- amorphous HfO₂ surface with 6.7 nm⁻² OH, modified by OH→Cl replacement at 1.7 nm⁻², recoil ejection of Hf from the surface, outward kick perpendicular to the surface on the Hf atom (6 Hf-O plus 1 Hf-Cl surface bonds, 3.57 Å below the top atom), 1.19 nm² supercell at 0 K: r2SCAN molecular dynamics (remark: not checked against measurements; may be off, as the trajectory didn't conserve energy well; may be lower, as a weaker kick's trajectory was cut short; it passes close to another atom; a learned potential made the glass; from the kinematics of one elastic head-on hit from behind, so not a sputtering threshold) E_min for He ions to deliver the threshold recoil 144 eV, E_min for Ne ions to deliver the threshold recoil 33.8 eV, E_min for Ar ions to deliver the threshold recoil 20.7 eV, E_min for Kr ions to deliver the threshold recoil 14.2 eV, E_min for Xe ions to deliver the threshold recoil 12.6 eV, min. e-beam energy for threshold recoil 624 keV